DFT results

compound; space group; system; functional; result
Ti2NbAlC2; P3m1; -; DFT (r2SCAN); volume 12.9 Å³ per atom
CoMnAs2; Pmn21; at 4 GPa; DFT-PBEsol; "density of states within about 0.2 eV of the Fermi level 0.812 states/eV per atom; spin polarisation near the Fermi level -65.69 %; largest spin moment on one atom 1.313 μB"